Computed values

an extra Sn atom in amorphous NbN, relaxed from the largest voids, mean over sites by PBEsol on r2SCAN geometries (remark: not checked against measurements; a learned potential made the glass; an estimate, as the glass settled further at some sites; the glass settled further at some sites) -> E_sol (ref. bulk Sn) 1.54 eV